Simulation summary

Q: What does SevenNet-0 (machine-learned potential) give for Mo2Al2Cu in I4mm, No. 107 (remark: doubtful: it relaxed to a cell whose proportions differ from the given one's by over 8%)?
A: The lowest optical phonon at the zone centre (negative if imaginary) is 71.18 cm⁻¹.

Task: estimate the SCAN result for CdZnGa4O8 in F-43m (+2.4% uniaxial strain along [110]).
Answer: energy relative to the unstrained cell 3.313 meV/atom and uniaxial stress, positive in tension 4.367 GPa

Q: What does PBEsol give for a 2D form of NiTe2?
A: The density of states within about 0.2 eV of the Fermi level is 0.527 states/eV per atom.

Q: What does SevenNet-l3i5 (machine-learned potential) give for Cd3BN3 in P4/mmm, No. 123 (+1% uniaxial strain along [100])?
A: The volume is 14.1 Å³/atom.

Task: estimate the rev-vdW-DF2 result for NbWAsP3 in Cm, No. 8 (+2.4% biaxial strain in the (001) plane).
Answer: volume 16.5 Å³/atom

Task: estimate the PBEsol result for ordered In0.5Al0.5N in I-42d, No. 122.
Answer: calculated smallest direct gap 1.212 eV
Experiment gives In0.5Al0.5N (alloy, wurtzite, P63mc) an optical gap of 2.56 eV (film, sputtered on sapphire, degenerate n-type 10^20-10^21 cm-3, Burstein-Moss shifted).

Q: What does LDA give for In6AlP7 in I-4m2, No. 119 (+1.5% biaxial strain in the (001) plane)?
A: The volume is 24.4 Å³/atom.

Task: estimate the Stillinger-Weber (force field) result for Cd3Zn3Se2Te4 in P3m1, No. 156.
Answer: bulk modulus 50 GPa

Task: estimate the PW91 result for TiBi2AlO6 in R3, No. 146.
Answer: density of states within about 0.2 eV of the Fermi level 0.356 states/eV per atom

Q: What does r2SCAN give for Na2TaNbO6 in P4/mmm, No. 123 (at 12 GPa)?
A: The calculated smallest direct gap is 2.628 eV.

Task: estimate the PBE result for ZnPdO2 in Pmna, No. 53 (-1% biaxial strain in the (010) plane).
Answer: longest distance from Zn to its first shell of neighbours 2.034 Å and strain normal to the (010) plane 1.573 %

Task: estimate the PBE result for Ti3W3Al2C4 in P3m1, No. 156.
Answer: density 8.951 g/cm³, mean distance to the nearest neighbour 2.233 Å, lattice constant a 3.018 Å, lattice constant c 18.75 Å and mean distance from the W site to its 3 nearest neighbours 2.124 Å

Q: What does PBEsol give for Ta2Nb2AsP3 in Pmm2, No. 25 (+1.2% uniaxial strain along [100])?
A: The calculated band gap is 0.00 eV.

Q: What does PBE0@PBE give for a 2D form of AuCl (on the lattice of AuBr)?
A: The calculated band gap is 4.06 eV.

Q: What does PBE give for YPtBi in F-43m, No. 216?
A: The volume is 25.5 Å³/atom.

Task: estimate the PBE+D3(BJ) result for SnMgO2 in P4mm (remark: doubtful: the cell is unstable against strain in DFT).
Answer: elastic constant C11 98.74 GPa, elastic constant C12 76.46 GPa, elastic constant C13 8.22 GPa, elastic constant C33 20.90 GPa and elastic constant C44 -6.24 GPa